Computed values

Crystal  Space group  System  Functional  Remark  Result
HfZrTi2O8  Pm  +3% uniaxial strain along [010]  WC  doubtful  hole mass (harmonic mean over directions) 1.971 m_e
Sb2O5  P21/c  +1.6% biaxial strain in the (100) plane, other dimensions held  r2SCAN meta-GGA  doubtful  hole mass (harmonic mean over directions) 1.262 m_e
zirconium disulfide  P2₁/c, #14  +0.8% equibiaxial strain in (010)  GFN1-xTB (tight binding)  -  hole mass (harmonic mean over directions) 0.755 m_e; energy relative to the unstrained cell 0.669 meV/atom; mean in-plane stress, positive in tension 0.644 GPa
BiSbAs₂O₁₀  P1̄, #2  -  LAK  -  hole mass (harmonic mean over directions) 2.556 m_e